First-principles data

amorphous oxide of Ga and Zn in the atomic ratio 1:5, Zn atom (bonded to 3 O; 3.73 Å from the defect) at an O vacancy (charge 0; the missing O was bonded to 4 Zn; nearest metals Zn at 1.4 Å, Zn at 1.9 Å, Zn at 1.9 Å, Ga at 3.3 Å and Zn at 3.5 Å) by r2SCAN meta-GGA (remark: such values missed their lab check; a learned potential made the glass; the sign means little, as η is near 1) => quadrupole coupling C_Q of ⁶⁷Zn -45.6 MHz, field-gradient asymmetry η 0.96
amorphous SiO2 with 4.1 OH per nm², reaction O-H* + MoCp2H2 → O-MoH(C5H5)2* + H2 (MoCp2H2 = bis(cyclopentadienyl)dihydridomolybdenum), 1.45 nm² cell, gas at 10 Pa by transition-state theory on HSE06-D3(BJ)//r2SCAN+rVV10 (remark: not checked against measurements; one patch of a glass that a learned potential made; the reference surface relaxed to a lower form; the slab has a lower form; the surface rearranged as it relaxed) => log10 of the rate constant of desorption of the gaseous product in s⁻¹ (250 °C) 12.4
one K atom on free-standing monolayer 1H-WS2 with one W vacancy by RPBE on r2SCAN+rVV10 geometries (remark: not checked against measurements) => barrier to pass through the sheet from where it lands 3.25 eV
bare Cu(111), Cl atom (bonded to Zn, and to Cu of the surface; one of 2 alike) of intact adsorbed ZnCl2, coverage 1.14 per nm² by r2SCAN ΔSCF on r2SCAN+rVV10 geometries (remark: its lab check passed, but had no case like this; at best metastable, as a reacted form is lower) => core-level Cl 2p3/2 binding energy (from the Fermi level, calibrated to one measured line) 197.97 eV
wurtzite Al0.67Sc0.33N with Mg on 4.17% of the cation sites and Ti on 4.17% of the cation sites, stress-free, one quasi-random Al28Sc16Ti2Mg2N48 cell by DFT-LDA => static permittivity perpendicular to c (at fixed strain) 10.14, static permittivity along c (at fixed strain) 15.00
Al2O3 (alumina), recoiling O atom, corundum structure, PKA coordinated by 4 Al, 190-atom supercell, T = 0 K, recoil direction about 3° from [0001] and 49° from the direction to a bonded neighbor, impact parameter 0.3 Å with the O atom 4.3 Å ahead by r2SCAN molecular dynamics (remark: this method missed its lab check in oxides; from the kinematics of one head-on collision with a free atom) => minimum H ion energy to give the threshold recoil (for any lasting damage) 153 eV, minimum He ion energy to give the threshold recoil (for any lasting damage) 53.4 eV, minimum B ion energy to give the threshold recoil (for any lasting damage) 35.5 eV, minimum F ion energy to give the threshold recoil (for any lasting damage) 34.5 eV, minimum Ar ion energy to give the threshold recoil (for any lasting damage) 41.9 eV, minimum As ion energy to give the threshold recoil (for any lasting damage) 59.0 eV
glassy InGaZnO4, Ga atom (bonded to 4 O at 1.82 to 1.91 Å), pristine, quenched model 1 by r2SCAN with semicore states (remark: such values missed their lab check; a learned potential made the glass) => quadrupole coupling C_Q of ⁷¹Ga 20.2 MHz
amorphous oxide of Ga and Zn in the atomic ratio 1:1, O atom (bonded to 2 Ga and 1 Zn at 1.85 to 2.05 Å), pristine, quenched model 2 by LAK on r2SCAN geometries (remark: such values missed their lab check; a learned potential made the glass) => quadrupole coupling C_Q of ¹⁷O 5.14 MHz
the reaction CNH2* → NH2* + C* on Al/Ir-terminated IrAl(110) by RPBE//rev-vdW-DF2 (remark: not checked against measurements) => reaction energy (each species adsorbed separately) 1.29 eV
NO/NiSi(111) with mixed Ni/Si termination by optB88-vdW//rev-vdW-DF2 (remark: the same calculation in rev-vdW-DF2 missed its lab check) => adsorption energy (negative if bound) -2.85 eV, formation energy (against NH3(g), H2O(g) and H2(g)) 1.25 eV
Cl_ad on free-standing ML 2H-MoS2 by dielectric-dependent range-separated hybrid r2SCAN => most stable charge with Fermi level in mid gap 0.00 e, highest stable charge 1 e, lowest stable charge -1 e
NH/TaSi2(10-12) adlayer system with Si termination, slab cell with a surface area of 1.53 nm² by optB88-vdW//rev-vdW-DF2 (remark: not checked against measurements; the surface itself rearranges) => mean formation energy per adsorbate (17.7 per nm², against NH3(g) and H2(g)) -0.35 eV
anatase (titanium dioxide), Fe replacing Ti (Fe_Ti) by HSE06 hybrid DFT (remark: a charge may not be stable; this method missed its lab check on levels) => emission width at 300 K (electron capture at charge 0) 0.75 eV
ZnO (zinc oxide) (P63mc, No. 186), slip by 1/3[1-100] on (0001), glide set, p = 10×10²⁰ cm⁻³ by HSE06 on r2SCAN geometries (remark: not checked against measurements) => unstable stacking fault energy (relaxed only along the normal) 982 mJ/m², fault energy after the whole slip (relaxed only along the normal) 80.3 mJ/m²
non-crystalline In–Ga–Zn oxide with [In]:[Ga]:[Zn] = 1:1:2, In atom (bonded to 5 O; to 6 O without the defect; 3.80 Å from the defect) at interstitial H (charge -1; as a hydroxyl; nearest metals Ga at 2.5 Å, Zn at 2.8 Å, In at 2.9 Å, Ga at 3.0 Å and Zn at 3.3 Å) by r2SCAN meta-GGA (remark: not checked against measurements; a learned potential made the glass; metals trap two of the electrons, and in HSE06 such forms are almost never as stable as charge +1; includes a lasting rearrangement of the glass; without the cell's charged background, about 0.2 eV higher per unit of positive charge; with the core hole its sign may differ) => initial-state In 1s binding-energy shift (relative to its element's mean in the defect-free film) 0.49 eV, initial-state In 1s binding-energy shift (relative to the same atom without the defect) 0.59 eV
AlTiN2 (I41/amd, No. 141), migration of the F interstitial, parallel to [001], the direction of highest diffusivity, at equilibrium F replaces one N and pushes it off its site by r2SCAN+rVV10 + harmonic transition-state theory on rescaled r2SCAN geometries and vibrations (remark: not checked against measurements; most of the impurity would be trapped at vacancies, so a measured diffusivity would be lower; reaching this path from the most stable site may cost more) => log10 of the diffusivity in m²/s (100 °C) -19.3, log10 of the diffusivity in m²/s (400 °C) -13.8, log10 of the diffusivity in m²/s (800 °C) -11.2, activation energy of diffusion (Arrhenius slope at 400 °C) 0.92 eV, log10 of the diffusion prefactor D0 in m²/s (400 °C) -6.9